{"formula": "(100) Pt2MnZr surface", "sg": "I4/mmm", "case": "10.0 Å film", "xc": "r2SCAN", "surface energy [J/m2]": 1.8}
{"formula": "Ga3PtFe2U3", "sg": "P-6", "xc": "PET-OMat-S (machine-learned potential)", "energy of formation [eV/atom]": -0.4}
{"formula": "SiC", "sg": "P42/mnm", "xc": "GFN1-xTB (tight binding)", "elastic Debye temperature [K]": 902.4, "expt.": "SiC (3C, F-43m): Debye temperature = 1200 K (300 K)"}
{"formula": "PrZnSbO", "sg": "P4/nmm", "case": "(100) surface, 6.1 Å film", "xc": "PBEsol", "surface energy [J/m2]": 0.8}
{"formula": "ordered TiAuAl1.5Ga0.5", "sg": "Fmmm", "xc": "MS0", "remark": "doubtful: it includes the strain energy of another functional's geometry", "energy of mixing from TiAuAl2 and TiAuGa2 in the P4/mmm structure [meV/atom]": -2.640}
{"formula": "Mg2Ag3In", "sg": "Cmmm", "case": "(010) surface, 20.8 Å film", "xc": "PET-OMat-S (machine-learned potential)", "surface energy [J/m2]": 0.6}
{"formula": "FeNbS5", "sg": "P21/m", "case": "nanosheet, 2 layers", "xc": "r²SCAN+rVV10", "remark": "doubtful: the cell isn't fully relaxed", "net moment [μB/atom]": 0.2}
{"formula": "PdHf7N8", "sg": "Cm", "case": "close pair", "xc": "HSE12s", "remark": "doubtful: it includes the strain energy of another functional's geometry", "interaction energy of the pair (negative for attraction) [eV]": -0.546}
{"formula": "HgMnCu4Ge2Te8", "sg": "Amm2", "xc": "r2SCAN", "volume [Å³/atom]": 28}
{"formula": "Al2In2Sc3N7", "sg": "R3m", "case": "O atom occupying a N lattice site (site 7 of 7), 3.57% O", "xc": "r2SCAN", "lattice constant a [Å]": 3.129, "lattice constant c [Å]": 53.69, "mean distance from the doped site to its 6 nearest neighbours [Å]": 2.295, "change in volume per atom [%]": -0.027}
{"formula": "(11-20) V2CGe surface", "sg": "R3m", "case": "7.4 Å film", "xc": "HSE06", "net moment [μB/atom]": 0.4}
{"formula": "Ge2SbTe2Se", "sg": "Pm", "xc": "MACE-MPA-0 (machine-learned potential)", "remark": "doubtful: it includes the strain energy of another functional's geometry", "energy of formation [eV/atom]": -0.1}
{"formula": "Rb3MoSe4", "sg": "I-43m", "xc": "r2SCAN", "largest spin moment on one atom [μB]": 0.845}
{"formula": "IrPdCoNiSi2", "sg": "Pmm2", "xc": "LDA", "theoretical band gap [eV]": 0.0}
{"formula": "In2CuPd5", "sg": "Pbam", "xc": "r2SCAN", "lattice constant a [Å]": 5.551, "lattice constant b [Å]": 11.01, "lattice constant c [Å]": 4.093}
{"formula": "(101) ThAsS surface", "sg": "P4/nmm", "case": "3.6 Å film", "xc": "HSE06", "remark": "doubtful: it includes the strain energy of another functional's geometry", "surface energy [J/m2]": 0.9}
{"formula": "Ti2FePt2CuAl2", "sg": "P-4m2", "case": "Li substituting for Cu, 1 in 4", "xc": "MACE-MPA-0 (machine-learned potential)", "substitution energy [eV]": -0.3}
{"formula": "CdMg2Ir4Si", "sg": "Fmm2", "xc": "HSE06", "theoretical band gap [eV]": 0.0}
{"formula": "BaIrIn2", "sg": "Cmcm", "case": "(110) surface, 8.2 Å film", "xc": "HSEsol+SOC", "work function [eV]": 3.8}
{"formula": "Hf4CoAg", "sg": "P4/mmm", "case": "(110) surface, 6.7 Å film", "xc": "r2SCAN", "remark": "doubtful", "work function [eV]": 4.0}
{"formula": "Rb3HCl2", "sg": "P-3m1", "xc": "r2SCAN", "mean electron mass [m_e]": 0.48}
{"formula": "LaS2", "sg": "Pnma", "xc": "PBEsol", "theoretical band gap [eV]": 0.4}
{"formula": "Sc6Se2TeS3", "sg": "C2", "xc": "PET-OMAD-S (machine-learned potential)", "bulk modulus [GPa]": 90}
{"formula": "Ir3Ca5O12", "sg": "P-62m", "case": "Hf atom occupying an Ir lattice site, 1 in 6", "xc": "r2SCAN", "density of states within about 0.4 eV of the Fermi level [states/eV per atom]": 0.535}